| crystal | space group | system | functional | remark | result |
|---|---|---|---|---|---|
| an adlayer of CH on W(110) | - | 1.14 nm² cell | rev-vdW-DF2 | - | eΦ at an adsorbate coverage of 14.1 per nm² 4.33 eV; average QTAIM (Bader) charge per adsorbate at 14.1 nm⁻² -0.85 e |
| pseudomorphic Ag on bare TaC(100) | - | 1 monolayer | r²SCAN+rVV10 | - | WF 4.69 eV; minimum first-layer–substrate C distance 2.27 angstrom; atoms-in-molecules (AIM) charge per atom of the first layer -0.04 e; absolute Hirshfeld spin moment per atom of the top layer 0.00 Bohr magnetons; ε_d − E_F (top layer) -4.15 eV |
| pseudomorphic Co on Cu(100) | - | 2 monolayers | r²SCAN+rVV10 | - | WF 4.46 eV; minimum first-layer–substrate Cu distance 2.53 angstrom; atoms-in-molecules (AIM) charge per atom of the first layer 0.04 e; absolute Hirshfeld spin moment per atom of the top layer 1.95 Bohr magnetons; ε_d − E_F (top layer) -1.64 eV |
| bare Cu(111) | - | full inhibitor layer of trichloro(propyl)silane (bound by Si(nPr)Cl3 → SiC3H7Cl2* + Cl*), 1.48 nm² cell, 2.0 molecules per nm² | r²SCAN+rVV10 | - | electron work function 4.52 eV |
| pseudomorphic Ru on Hf(0001) | - | 3 monolayers | r²SCAN+rVV10 | the slab's magnetism may be an artefact | WF 4.44 eV; minimum first-layer–substrate Hf distance 2.63 angstrom; absolute Hirshfeld spin moment per atom of the top layer 1.86 Bohr magnetons; ε_d − E_F (top layer) -1.33 eV |
| pseudomorphic zinc on a bare TiN (100) surface | - | θ = 3 ML | r²SCAN+rVV10 | - | WF 4.38 eV; minimum first-layer–substrate N distance 2.09 angstrom; atoms-in-molecules (AIM) charge per atom of the first layer 0.09 e; absolute Hirshfeld spin moment per atom of the top layer 0.00 Bohr magnetons |
| Mo (110), bare | - | full inhibitor layer of butyltrihydroxysilane (bound by Si(nBu)(OH)3 → SiC4H11O3* + ½ H2), 1.54 nm² supercell, coverage of 5.2 molecules/nm² | r²SCAN+rVV10 | its electronic state is in doubt; some protons have moved | electron work function 2.52 eV |
| an adlayer of atomic N on Si-terminated ZrSi2(021) (axes c < a < b) | - | 0.92 nm² cell | rev-vdW-DF2 | the surface itself rearranges | eΦ at an adsorbate coverage of 17.5 per nm² 4.77 eV; average QTAIM (Bader) charge per adsorbate at 17.5 nm⁻² -2.07 e; eΦ at an adsorbate coverage of 18.6 per nm² 5.18 eV; average QTAIM (Bader) charge per adsorbate at 18.6 nm⁻² -2.06 e |
| Rh | Fm-3m | free-standing 0.67 nm thick (110) film, 5 atomic layers, with 9.8 N atoms/nm² adsorbed in an ordered layer on the top face | RPBE on rescaled r²SCAN geometries | this method missed its lab check on elements' work functions | (Φ_top + Φ_bottom)/2 4.49 eV |
| MoSi2 | I4/mmm | free-standing 1.06 nm diameter [100] nanowire, 21 atoms per repeat, as Mo7Si14 | RPBE on rescaled r²SCAN geometries | this method missed its lab check on elements' work functions | work function Φ 4.60 eV |
| cyclopentadienyl adlayer on Si-terminated NbSi₂(101̄2) | - | periodic surface cell of 2.05 square nanometres | rev-vdW-DF2 | lies above a mixture of thinner and denser layers in rev-vdW-DF2 | eΦ at an adsorbate coverage of 4.9 per nm² 4.08 eV; average QTAIM (Bader) charge per adsorbate at 4.9 nm⁻² -0.79 e |
| C6H8 (1,3-cyclohexadiene) adlayer on Ir(211) | - | 1.82 nm² cell, chd: 1,3-cyclohexadiene | rev-vdW-DF2 | - | eΦ at an adsorbate coverage of 3.8 per nm² 3.91 eV; average QTAIM (Bader) charge per adsorbate at 3.8 nm⁻² -0.19 e |
| Ru(0001) + 5.3 H/nm² (adsorbed on the bare surface) | - | in-plane supercell area: 0.76 nm2 | rev-vdW-DF2//r²SCAN+rVV10 | r2SCAN+rVV10 missed its lab check on level shifts | WF 5.26 eV; Φ(modified) − Φ(unmodified) 0.02 eV |
| TaN | P6̄m2, hexagonal | freestanding 0.72 nm thick membrane with (0001) surface orientation, made, 5 atomic layers thick, Ta-terminated top and bottom, top side covered with 6.7 ordered N adatoms per nm² | r2SCAN | this method missed its lab check on elements' work functions | (Φ_top + Φ_bottom)/2 5.37 eV |
| TiN | Fm3̄m, cubic | free-standing [111] NW (diameter 0.94 nm), 54 atoms per unit cell, composition Ti₂₇N₂₇ | RPBE on rescaled r²SCAN geometries | this method missed its lab check on elements' work functions | work function Φ 3.22 eV |
| CHC-covered Si/Ti-terminated C54-TiSi₂(131) (a < b < c setting) | - | periodic surface cell of 1.11 square nanometres | rev-vdW-DF2 | the surface itself rearranges | eΦ at an adsorbate coverage of 6.3 per nm² 4.29 eV; average QTAIM (Bader) charge per adsorbate at 6.3 nm⁻² -1.71 e; eΦ at an adsorbate coverage of 8.1 per nm² 3.93 eV; average QTAIM (Bader) charge per adsorbate at 8.1 nm⁻² -1.53 e; eΦ at an adsorbate coverage of 9.0 per nm² 3.82 eV; average QTAIM (Bader) charge per adsorbate at 9.0 nm⁻² -1.47 e |